Calculated properties

With optB88-vdW, we obtain for TlNiAlF6 in P312 an atomic volume of 15.4 Å3/atom.